According to DFT-PBE, HgInGaTe₄ (mercury indium gallium telluride) in I4̄, #82 (+2.25% isotropic strain within the (001) plane) has a perpendicular strain ε⊥ along the (001) normal of -2.452 %.
At the DFT-PBEsol level, Mg2 N4 Si1 Sn1 in I4̄, #82 (+2% isotropic strain within the (001) plane) shows a perpendicular strain ε⊥ along the (001) normal of -2.941 %.
According to DFT-PBEsol, stannite Cu₂HgSiTe₄ in I4̄2m, #121 (-2.4% isotropic strain within the (001) plane) has a perpendicular strain ε⊥ along the (001) normal of 3.051 %.
At the rev-vdW-DF2 level, BiFeO3 in P4mm (+0.8% biaxial strain in the (001) plane) shows a perpendicular strain ε⊥ along the (001) normal of -1.034 %.
At the DFT-PBE level, rutile HfO₂ in P4₂/mnm, #136 (-1.5% isotropic strain within the (001) plane) shows a perpendicular strain ε⊥ along the (001) normal of 0.979 %.
At the DFT (r2SCAN) level, Th2SbN2 in I4/mmm (-1% biaxial strain in the (001) plane) shows a perpendicular strain ε⊥ along the (001) normal of 0.781 %.
According to DFT (LDA), Hg₂SnSe₄ (mercury tin selenide) in I4̄, #82 (-1% isotropic strain within the (001) plane) has a perpendicular strain ε⊥ along the (001) normal of 1.208 %.
According to DFT-PBEsol, Cu₂CoMnO₄ (copper cobalt manganese oxide) in I4̄m2, #119 (+1% isotropic strain within the (001) plane) has a perpendicular strain ε⊥ along the (001) normal of -1.360 %.
At the r²SCAN+D3(BJ) level, Sn₅MgO₆ (tin magnesium oxide) in P4mm, #99 (+2.25% isotropic strain within the (001) plane) shows a perpendicular strain ε⊥ along the (001) normal of -2.212 %.
According to DFT-PBE, Zr₃TiO₈ (zirconium titanium oxide) in I4̄2m, #121 (-0.75% isotropic strain within the (001) plane) has a perpendicular strain ε⊥ along the (001) normal of 0.498 %.
At the DFT (r2SCAN) level, CoTiF6 in Fm-3m (-3% biaxial strain in the (001) plane) (remark: not the ground state; doubtful: the cells may be in different spin or electronic states, so their differences needn't come from the stated change) shows a perpendicular strain ε⊥ along the (001) normal of 1.967 %.
At the DFT-PBE level, tetragonal perovskite SrRuO₃ in I4/mcm, #140 (+2% isotropic strain within the (001) plane) shows a perpendicular strain ε⊥ along the (001) normal of -1.519 %.
At the DFT-PBE level, chalcopyrite AgGaS2 in I-42d (+1% biaxial strain in the (001) plane) shows a perpendicular strain ε⊥ along the (001) normal of -1.418 %.
At the DFT-PBE level, C1 Hf1 N1 Ti1 in P4/mmm, #123 (+0.75% isotropic strain within the (001) plane) shows a perpendicular strain ε⊥ along the (001) normal of -0.298 %.
At the DFT-PBEsol level, Ge2 Sb1 Sc1 Te2 in P4mm, #99 (-0.5% isotropic strain within the (001) plane) shows a perpendicular strain ε⊥ along the (001) normal of 0.463 %.
At the DFT-PBEsol level, Cu1 O1 Te1 V1 in P4/nmm, #129 (+1% isotropic strain within the (001) plane) shows a perpendicular strain ε⊥ along the (001) normal of -0.686 %.